Computed values

With HSE06 on r²SCAN geometries, we obtain for a Ga atom (bonded to 4 O; to 5 O without the defect; 2.22 Å from the defect) at an O vacancy (charge 0; the missing O was bonded to 3 In and 1 Ga; nearest metals In at 2.2 Å, Ga at 2.2 Å, In at 2.4 Å, In at 2.8 Å and In at 3.0 Å) in low-density amorphous InGaZnO4 (5.53 g/cm³) (remark: such values missed their lab check; a learned potential made the glass) a quadrupole coupling C_Q of ⁷¹Ga of 13.1 MHz.